Simulation summary

crystal & system & method & remark & result \\
\hline
M-phase (P21/c) Hf₀.₅Zr₀.₅O₂ (001) film with 6 layers of metal ions and vacuum on both sides & Hf and Zr in alternate planes, 2×1 cell, bare, doped with 1 Ta for Hf and 1 N for O per 53 Å² cell, dopants in the middle layers & LDA on r2SCAN+rVV10 geometries & not checked against measurements & E_sol relative to monoclinic TaON (taken up) and monoclinic HfO₂ (given off) 0.544 eV per Ta \\
M-phase (P21/c) ZrO₂ (001) film with 6 layers of metal ions and vacuum on both sides & 2×1 cell, bare, doped with 1 Ta for Zr and 1 N for O per 54 Å² cell, dopants in the middle layers & PBEsol on r2SCAN+rVV10 geometries & not checked against measurements & E_sol relative to monoclinic TaON (taken up) and monoclinic ZrO₂ (given off) 0.552 eV per Ta; vacuum-level step change abs(ΔE_vac(doped) − ΔE_vac(undoped)) 0.17 eV \\
a free-standing (101) film of 6 cation layers cut from anatase (I41/amd) TiO2 & 2×1 cell, bare, doped with 1 Ta for Ti and 1 N for O per 39 Å² cell, dopants in the middle layers & one-shot HSE06 on r2SCAN+rVV10 orbitals and geometries & not checked against measurements & solution energy (taking up monoclinic TaON and giving off rutile TiO2) 0.495 eV per Ta \\
M-phase (P21/c) HfO₂ (001) film with 6 layers of metal ions and vacuum on both sides & 2×1 cell, bare, doped with 1 Ta for Hf and 1 N for O per 53 Å² cell, dopants in the outermost cation layer & PBEsol on r2SCAN+rVV10 geometries & not checked against measurements & E_sol relative to monoclinic TaON (taken up) and monoclinic HfO₂ (given off) -0.085 eV per Ta; doping-induced change in the vacuum level difference (dopant-side surface minus opposite surface) -0.39 eV \\